The reaction MoO2Cl2 → MoO2Cl* + Cl* at a full inhibitor layer of 1,2,4-triazole (bound by triazole → C2H3N3*; 2.6 per nm²), less one molecule per cell, on clean Mo(110) surface (cell footprint 1.54 nm², gas pressure set to 10 Pa) was studied in transition-state theory on r2SCAN+rVV10 (remark: not checked against measurements; an upper limit; with estimated vibrations), where its log10 of the net rate per site in s⁻¹, ignoring competing reactions (250 °C) equals 4.2, its log10 of the net rate per site in s⁻¹, ignoring competing reactions (400 °C) equals 4.2 and its log10 of the net rate per site in s⁻¹, ignoring competing reactions (550 °C) equals 4.1.
Within HSE06 on r2SCAN geometries, a Ga atom (bonded to 5 O; 3.39 Å from the defect) at an O vacancy holding one H (charge +1; as H on metal; the missing O was bonded to 3 In; nearest metals In at 1.9 Å, In at 2.2 Å, In at 2.3 Å, Ga at 2.9 Å and Ga at 3.5 Å) in amorphous InGaZnO$_{4}$ cooled from the melt at 3 K/ps (remark: such values missed their lab check; a learned potential made the glass) is found to have a quadrupole coupling C_Q of ⁷¹Ga of 9.1 MHz.
Within r2SCAN-D4/SMD//B3LYP-D4, the aqueous cleavage of the Si-O bond of Si(CH3)(OH)2-OSi(OH)3 (a cluster model of a low-k organosilicate) by H3PO4 (3 further explicit waters, etchant at 1 mol/L, an alternative to the lowest path found, direct path with no adduct) (remark: this method missed its lab check) is found to have a Gibbs energy barrier at 25 °C (largest rise from the reactants or any minimum reached first) of 78.0 kJ/mol.
an O vacancy near the interface of amorphous Al2O3 on amorphous InGa3Zn2O8 (6.5 Å into the amorphous InGa3Zn2O8 from interface 2, at a site bonded to 1 Ga + 2 In + 1 Zn) was studied in DFT-r2SCAN (remark: one site in one model; shallow levels aren't counted; a nearby site is lower; a lower state of another sort isn't counted; a lower structure may be missing), where its stable charge across the gap of amorphous InGa3Zn2O8 equals 2 e.
Within scalar-relativistic r2SCAN, an isolated neutral Cr–In atom pair (lowest electronic state found, positive when In carries the partial positive charge) is found to have a dipole moment (2 Å apart) of -1.36 D, a dipole moment (2.2 Å apart) of -1.60 D, a dipole moment (2.4 Å apart) of -0.88 D and a dipole moment (2.6 Å apart) of -0.89 D.
the formation of SiOC(CH$_{3}$)(CHC(CH$_{3}$)(O))* and I* from SiIOC(CH$_{3}$)(CHC(CH$_{3}$)(O))* on MnP-structured RhSi(011) terminated by Si atoms (axes chosen so that b < a < c) was studied in RPBE//rev-vdW-DF2, where its activation barrier from the adsorbed reactant equals 0.81 eV.
An O atom (bonded to 2 Ga and 1 Zn; 3.32 Å from the defect) (the higher in shift of 2 such) at an O vacancy holding one H (charge -1; as H on metal; the missing O was bonded to 3 Ga; nearest metals Ga at 1.3 Å, Ga at 2.0 Å, Ga at 2.4 Å, Ga at 3.0 Å and Ga at 3.5 Å) in a-Ga-Zn-O (cation ratio Ga:Zn = 5:1) was studied in DFT-r2SCAN (remark: not checked against measurements; a learned potential made the glass; metals trap two of the electrons, and in HSE06 such forms are almost never as stable as charge +1; without the cell's charged background, about 0.2 eV higher per unit of positive charge; with the core hole its sign may differ), where its initial-state O 1s binding-energy shift (relative to its element's mean in the defect-free film) equals 0.29 eV and its initial-state O 1s binding-energy shift (relative to the same atom without the defect) equals -0.01 eV.
Within HSE06 on r2SCAN geometries, an O atom (bonded to 1 In, 1 Ga and 1 Zn at 1.82 to 2.13 Å) in amorphous In-Ga-Zn oxide (In:Ga:Zn = 2:3:1) (defect-free, quenched sample 2) (remark: such values missed their lab check; a learned potential made the glass) is found to have a quadrupole coupling C_Q of ¹⁷O of 4.10 MHz.